MnO4Pd (space group P21/c, no. 14); r2SCAN+U shifted to the HSE06 gap; static index of refraction (electronic only): 3.25; high-frequency relative permittivity: 10.5; refractive index at a wavelength of 589 nm: 3.62; optical birefringence (λ → ∞): 0.146; birefringence value (Δn) at λ = 589 nm: 0.314; direct absorption onset at α = 1 μm⁻¹: 1.68 eV
Ba2Cl4Cu4O11Te4 (space group P-1, no. 2); r2SCAN shifted to the HSE06 gap; static index of refraction (electronic only): 1.94; high-frequency relative permittivity: 3.77; refractive index at a wavelength of 589 nm: 2.00; optical birefringence (λ → ∞): 0.137; birefringence value (Δn) at λ = 589 nm: 0.166; direct absorption onset at α = 1 μm⁻¹: 2.55 eV
CuRb5Sb2 (space group R-3m, no. 166); r2SCAN+rVV10 shifted to the HSE06 gap; static index of refraction (electronic only): 2.50; high-frequency relative permittivity: 6.24; refractive index at a wavelength of 589 nm: 3.28; optical birefringence (λ → ∞): 0.357; birefringence value (Δn) at λ = 589 nm: 0.910; direct absorption onset at α = 1 μm⁻¹: 2.10 eV
Ba3Bi2SSr (space group Immm, no. 71); r2SCAN+rVV10 shifted to the HSE06 gap; static index of refraction (electronic only): 3.01; high-frequency relative permittivity: 9.08; refractive index at a wavelength of 589 nm: 3.65; optical birefringence (λ → ∞): 0.167; birefringence value (Δn) at λ = 589 nm: 0.144; direct absorption onset at α = 1 μm⁻¹: 1.20 eV
CdCs2H6Ni (space group Fm-3m, no. 225); r2SCAN shifted to the HSE06 gap; static index of refraction (electronic only): 2.37; high-frequency relative permittivity: 5.63; refractive index at a wavelength of 589 nm: 2.93; direct absorption onset at α = 1 μm⁻¹: 2.36 eV; calculated E_onset − Eg: 0.00 eV; direct absorption onset at α = 10 μm⁻¹: 2.42 eV
GaNaNbO12P3 (space group R3c, no. 161); r2SCAN shifted to the HSE06 gap; static index of refraction (electronic only): 1.73; high-frequency relative permittivity: 2.99; refractive index at a wavelength of 589 nm: 1.77; optical birefringence (λ → ∞): 0.007; birefringence value (Δn) at λ = 589 nm: 0.005; reciprocal dispersive power: 28
C14H10Cl4 (space group P21, no. 4); r2SCAN+rVV10 shifted to the HSE06 gap; static index of refraction (electronic only): 1.80; high-frequency relative permittivity: 3.23; refractive index at a wavelength of 589 nm: 1.84; optical birefringence (λ → ∞): 0.036; birefringence value (Δn) at λ = 589 nm: 0.040; reciprocal dispersive power: 26
CuF6GaSr (space group C2, no. 5); r2SCAN shifted to the HSE06 gap; static index of refraction (electronic only): 1.49; high-frequency relative permittivity: 2.21; refractive index at a wavelength of 589 nm: 1.50; optical birefringence (λ → ∞): 0.031; birefringence value (Δn) at λ = 589 nm: 0.041; reciprocal dispersive power: 36
Ba2MnSi2O7 (space group P42/mnm); r2SCAN+U shifted to the HSE06 gap; static index of refraction (electronic only): 1.70; high-frequency relative permittivity: 2.87; refractive index at a wavelength of 589 nm: 1.71; optical birefringence (λ → ∞): 0.002; birefringence value (Δn) at λ = 589 nm: 0.002; reciprocal dispersive power: 55
CaMnTi8(PO4)12 (space group R-3); r2SCAN+U shifted to the HSE06 gap; static index of refraction (electronic only): 1.82; high-frequency relative permittivity: 3.31; refractive index at a wavelength of 589 nm: 1.87; optical birefringence (λ → ∞): 0.002; birefringence value (Δn) at λ = 589 nm: 0.004; reciprocal dispersive power: 23
GaInS5Sr2 (space group Cmc21, no. 36); r2SCAN shifted to the HSE06 gap; static index of refraction (electronic only): 2.32; high-frequency relative permittivity: 5.39; refractive index at a wavelength of 589 nm: 2.44; optical birefringence (λ → ∞): 0.065; birefringence value (Δn) at λ = 589 nm: 0.074; reciprocal dispersive power: 15
C6H5IO (space group P21/c, no. 14); r2SCAN+rVV10 shifted to the HSE06 gap; static index of refraction (electronic only): 1.97; high-frequency relative permittivity: 3.90; refractive index at a wavelength of 589 nm: 2.05; optical birefringence (λ → ∞): 0.085; birefringence value (Δn) at λ = 589 nm: 0.105; reciprocal dispersive power: 17
AlGeO3 (space group P-31m); r2SCAN shifted to the HSE06 gap; static index of refraction (electronic only): 1.78; high-frequency relative permittivity: 3.18; refractive index at a wavelength of 589 nm: 1.81; optical birefringence (λ → ∞): 0.042; birefringence value (Δn) at λ = 589 nm: 0.054; reciprocal dispersive power: 43
CsFeScTe3 (space group P21/m); r2SCAN+rVV10 shifted to the HSE06 gap; static index of refraction (electronic only): 2.70; high-frequency relative permittivity: 7.30; refractive index at a wavelength of 589 nm: 2.85; optical birefringence (λ → ∞): 0.539; birefringence value (Δn) at λ = 589 nm: 0.630; direct absorption onset at α = 1 μm⁻¹: 1.46 eV
H6IrY (space group R-3m, no. 166); r2SCAN shifted to the HSE06 gap with spin–orbit coupling; static index of refraction (electronic only): 2.50; high-frequency relative permittivity: 6.27; refractive index at a wavelength of 589 nm: 2.63; optical birefringence (λ → ∞): 0.061; birefringence value (Δn) at λ = 589 nm: 0.076; reciprocal dispersive power: 15
F2Ge2MnTe2 (space group P-4m2, no. 115); r2SCAN shifted to the HSE06 gap; static index of refraction (electronic only): 3.27; high-frequency relative permittivity: 10.7; refractive index at a wavelength of 589 nm: 4.46; optical birefringence (λ → ∞): 0.445; birefringence value (Δn) at λ = 589 nm: 0.988; direct absorption onset at α = 1 μm⁻¹: 2.00 eV